Simulation summary

## MoBr4 (molybdenum tetrabromide) [C2/m, #12]
optPBE-vdW results
largest atomic spin magnetic moment: 0.754 Bohr magnetons

## FeInB2O6 [R-3, #148], 120° magnetic spiral
PBEsol results
net spin moment: 0.0 Bohr magnetons per atom

## GaIn5As3Sb3 [Pmm2, #25]
TASK results
median ħω of optical transitions: 3.923 eV

## W4Nb5 [I4/mmm, #139]
BLYP results
N(E) within ~0.2 eV of E_F: 0.719 states/eV per atom

## Ta3Cr2 [I4/mmm]
HSE06 results
remark: doubtful: it includes the strain energy of another functional's geometry
formation energy from the elements: 0.3 eV atom⁻¹

## Bi2Sr5OTe [P4/mmm, #123]
r²SCAN results
elastic stiffness constant C13: 19.15 GPa
elastic stiffness constant C33: 73.09 GPa
elastic stiffness constant C44: 19.58 GPa
Poisson's ratio (Voigt–Reuss–Hill average): 0.233
aggregate compressional wave velocity V_P: 3.632 km s⁻¹
transverse sound velocity v_t of the polycrystalline aggregate: 2.143 km s⁻¹

## ZrTeS2 [Pm, #6]
OFR2 results
N(E) within ~0.2 eV of E_F: 0.056 states/eV per atom

## Nb2WO8 [Cm]
PET-OMat-S (machine-learned potential) results
bulk modulus: 141 GPa

## TlSnAgS3 [Cmcm, #63]
r²SCAN results
strong optical absorption onset E_onset at 10 μm⁻¹: 1.830 eV
reflectivity R(λ = 589 nm): 36.40 %
RI at 589 nm: 3.936
optical extinction coefficient at a wavelength of 589 nm: 0.624
RI at 193 nm: 1.479
optical extinction coefficient at a wavelength of 193 nm: 1.729

## AgIr8 [I4/mmm, #139]
SevenNet-l3i5 (machine-learned potential) results
G_H: 93.00 GPa
aggregate Young's modulus Y (VRH): 252.5 GPa
elastic stiffness constant C11: 440.4 GPa
elastic stiffness constant C12: 196.1 GPa
elastic stiffness constant C13: 252.4 GPa
elastic stiffness constant C33: 373.7 GPa

## FeCuBr2I2 [C2, #5]
HSE06 results
volume per atom: 37 A^3/atom

## Cu5Sn [Cmmm], at 16 GPa
r²SCAN results
N(E) within ~0.2 eV of E_F: 0.259 states/eV per atom